interstitial S at the 52.2° Σ75 asymmetric GB in bcc Mo with (3 -4 0)/(2 -11 10) planes, site 1 of 93, sorted from most to least stable with an ML potential, 0.67 solute atoms nm⁻² by r2SCAN + Landauer transport (remark: this method missed its lab check on pure metals' clean boundaries) => change in specific resistance relative to the clean grain boundary 0.022 fΩ m², AR 0.966 fΩ m², mean electron reflectivity seen from the (3 -4 0) grain 53.6 %, mean electron reflectivity seen from the (2 -11 10) grain 52.9 %, Landauer conductance per unit area 0.5509 ×10¹⁵ S/m²